First-principles data

Formula & System & Method & Average in-plane stress (positive = tensile, negative = compressive) [GPa] \\
\hline
monoclinic (P21/c) ZrO2 with La on 6.25% of the cation sites and Nb on 6.25% of the cation sites & clamped to the polar phase's (001) plane at -2% biaxial strain, in its own lowest orientation, one quasi-random Zr28La2Nb2O64 cell & r2SCAN+rVV10 & -7.8 \\